Calculated properties

## Pt$_{2}$CuAl (No. 123), Ga$_{\mathrm{Al}}$, 1/8 substitution
r2SCAN results
substitution energy: 0.94 eV

## Cs$_{2}$SnGeBr$_{4}$Cl$_{2}$ (No. 47)
PBE+D3 results
remark: doubtful: the cell and its end members may not have kept one structure
energy of mixing from Cs2SnGeBr6 and Cs2SnGeCl6 in the P4/mmm structure: 10.08 meV/atom

## BaYbPBr (11$\bar{2}$0) (No. 160), film thickness 6.7 Å
PBE results
remark: 4f levels left out
ionization potential: 3.14 eV

## stishovite (SiO$_{2}$) (No. 136), (001) face, film thickness 8.1 Å
PW91 results
ionization potential: 6.91 eV
lab value: SiO2 (amorphous): ionisation energy 9.4 eV

## TaNbP$_{2}$ (No. 25), Hf$_{\mathrm{Ta}}$ (site 3 of 4), Hf doping level: 25%
PBE results
density of states within about 0.4 eV of the Fermi level: 0.335 states/eV per atom

## Sc$_{2}$InAlO$_{6}$ (No. 146)
LDA results
calculated band gap: 4.01 eV

## Al$_{3}$InGaP$_{3}$As$_{2}$ (No. 6)
MACE-MPA-0 (machine-learned potential) results
longitudinal speed of sound in a polycrystal: 5.980 km/s
transverse speed of sound in a polycrystal: 3.179 km/s
elastic Debye temperature: 372.5 K

## In$_{6}$AlAs$_{7}$ (No. 119)
PBEsol results
lattice constant a: 4.266 Å
lattice constant c: 42.08 Å

## delafossite CuInO2 (R-3m), (11-20) surface, 10.1 Å film
PBE results
ionization potential: 4.60 eV

## rhombohedral graphite (C), isolated sheet, thickness of 4 layers
PBEsol results
work function: 4.37 eV
lab value: C (graphene): work function 4.5 eV (monolayer, undoped)

## GaAlB$_{2}$N$_{4}$ (010) (No. 8), film thickness 5.7 Å
PBEsol results
ionization potential: 5.41 eV

## TaMoS$_{4}$ (No. 12), isolated sheet, thickness of 2 layers
rev-vdW-DF2 results
density of states within about 0.2 eV of the Fermi level: 0.451 states/eV per atom

## EuRu4P12 (Im-3)
LDA results
lattice constant a: 7.971 Å
lab value: a = 8.041 Å (filled skutterudite)

## HfPtSi$_{2}$ (010) (No. 31), film thickness 5.7 Å
r2SCAN results
remark: doubtful: it includes the strain energy of another functional's geometry
surface energy: 1.48 J/m²

## W2MoSi6 (C222), (001) surface, 6.6 Å film
PBE results
work function: 4.47 eV

## GeSiO$_{4}$ (No. 5)
PBEsol results
mean electron mass: 0.64 electron masses